Calculated properties

formula & case & functional & remark & result \\
\hline
a-In-Ga-Zn-O (In:Ga:Zn = 5:1:6) containing an H_i defect & model 3 (162 atoms/cell), Fermi level at E_C, reservoir ½H2 & HISS & a learned potential made the glass; not checked against measurements; includes a lasting rearrangement of the glass & most-stable-site formation energy (charge -1, OH plus two adjacent trapped electrons) 0.07 eV \\
isolated system of one neutral beryllium atom and one neutral arsenic atom & head-on impact, CM-frame energies, lowest electronic state obtained & scalar-relativistic ωB97M-V & not checked against measurements & distance of closest approach r_0 at E = 1 eV 1.598 Å; distance of closest approach r_0 at E = 3 eV 1.481 Å; distance of closest approach r_0 at E = 10 eV 1.257 Å; distance of closest approach r_0 at E = 30 eV 0.990 Å; distance of closest approach r_0 at E = 100 eV 0.708 Å; distance of closest approach r_0 at E = 300 eV 0.506 Å \\